When TiCrN in P4/nmm is calculated with r2SCAN meta-GGA (remark: doubtful: it includes the strain energy of another functional's geometry), the formation energy is -1.19 eV/atom.
When Te_Zn (6-fold site) in tetragonal Zn2TiO4 (1-in-8 replacement) is calculated with HSE06 hybrid DFT, the theoretical gap between the highest occupied and lowest unoccupied levels is 1.381 eV, the total spin moment ms of the cell is 2 μ_B and the largest atomic spin magnetic moment is 0.737 μ_B.
We ran AM05 on a film, in (110) orientation, of Co2Pt (approximately 7 Å thick, {100} in cubic notation, with nickel replacing the outermost cobalt) and found that its density of states within about 0.2 eV of the Fermi energy is 1.353 states/eV per atom, its spin polarization P close to the Fermi level is -57.62 % and its largest atomic spin magnetic moment is 1.772 μ_B.
When the (0001) surface of Mg3Y2Au4 in P-3m1 (9.5 Å film) is calculated with PET-OMat-S (machine-learned potential), the specific surface energy is 0.62 J/m^2.
When Zr2Ta3Ir in P63/mmc is calculated with GGA-PBEsol, the stiffness matrix element C33 is 302.5 GPa, the stiffness matrix element C44 is 81.69 GPa, the VRH Poisson's ratio is 0.319, the vL (polycrystal) is 4.692 km/s, the shear sound speed (polycrystalline) is 2.421 km/s and the Debye temperature ΘD from the average sound velocity is 303.0 K.
When Cd substituting for Mg (14-fold site) in Mg3La4Ge in P4/mmm (1 in 12) is calculated with HSE06 hybrid DFT, the density of states within about 0.4 eV of the Fermi energy is 0.747 states/eV per atom.
When the (1 0 0) facet of SrAg3Ga in I4mm (slab thickness = 4.7 Å) is calculated with r2SCAN+SOC, the work function φ is 3.42 eV.
When Pd9AgSn2 in P4/mmm is calculated with HSE06 hybrid DFT, the density of states within about 0.4 eV of the Fermi energy is 0.502 states/eV per atom.
We ran PET-OMat-S (machine-learned potential) on Si_Al in H6AlO4I in C2/c (1-in-4 replacement) and found that its energy of substitution is 2.27 eV.
When Ti_Sc in ScZr2In3 in Cmmm (1-in-6 replacement) is calculated with r2SCAN meta-GGA, the density of states within about 0.4 eV of the Fermi energy is 0.648 states/eV per atom, the spin polarization P close to the Fermi level is -7.74 % and the largest atomic spin magnetic moment is 1.236 μ_B.
When the (11-20) facet of Pt2NiCu5 in R3m (slab thickness = 5.3 Å) is calculated with optB88-vdW, the work function φ is 4.79 eV.
We ran HSE06 hybrid DFT on the (1 0 0) facet of Fe2NiGa in I4/mmm (slab thickness = 3.5 Å) and found that its density of states within about 0.2 eV of the Fermi energy is 0.336 states/eV per atom, its spin polarization P close to the Fermi level is -20.03 % and its largest atomic spin magnetic moment is 3.155 μ_B.
We ran HSE06 hybrid DFT on a neutral O vacancy (next to 1 As and 1 Mn) in H2MnAsO5 in C2/c (36-atom cell, from the pure elements) (remark: not the ground state) and found that its energy of formation is 2.68 eV.
We ran GGA-PBEsol on Ba3Ga2Si4 in C2/m and found that its V/N is 25.2 A^3/atom.
We ran r2SCAN-L on a neutral Te vacancy (site 2 of 8) in W2TiMoTe8 in P3m1 (36-atom cell) and found that its density of states within about 0.4 eV of the Fermi energy is 0.368 states/eV per atom.
We ran r2SCAN meta-GGA on V_Se (q = 0) (next to 2 Hf and 1 Sn) in a sheet of HfSn2S2Se4 (supercell of 27 atoms) and found that its E_vac − E_VBM is 5.97 eV.
We ran rVV10 on a neutral Mo vacancy (site 1 of 2) in TaNbMo2S8 in Pmm2 (24-atom cell) and found that its mean outward relaxation of the nearest neighbours around the defect is 0.041 Å and its maximum host-atom displacement is 0.076 Å.
We ran AM05 on Co_Fe in FePd3 in P6_3/mmc (1-in-6 replacement) and found that its density of states within about 0.4 eV of the Fermi energy is 0.986 states/eV per atom, its spin polarization P close to the Fermi level is -47.89 %, its total spin moment ms of the cell is 23.81 μ_B and its largest atomic spin magnetic moment is 3.213 μ_B.
When the (1 0 0) facet of Pd4Au4Bi in I4/mmm (slab thickness = 8.7 Å) is calculated with GGA-PBEsol, the specific surface energy is 1.46 J/m^2.
When the (0 0 1) facet of Sc2Zr3C4 in C2/m (slab thickness = 14.1 Å) is calculated with vdW-DF2, the work function φ is 2.06 eV.
We ran GGA-PBEsol on La_Y (site 1 of 2) in YPtAs in P6_3/mmc (1-in-12 replacement) and found that its density of states within about 0.4 eV of the Fermi energy is 0.284 states/eV per atom.
We ran HSE06 hybrid DFT on NaLa2TaO6 in R3 and found that its theoretical maximum gap around the Fermi energy is 5.877 eV and its theoretical gap between the highest occupied and lowest unoccupied levels is 5.877 eV.
When a neutral Br vacancy (4-fold site) in Li2FeBr4 in Cmmm (28-atom cell, from the pure elements) is calculated with HSE06 hybrid DFT (remark: doubtful: it includes the strain energy of another functional's geometry), the energy of formation is 3.32 eV.
We ran HISS on a neutral Ti-on-Ge antisite in Ti3Mo3Ge2Si in P31m (27-atom cell) and found that its density of states within about 0.4 eV of the Fermi energy is 0.504 states/eV per atom.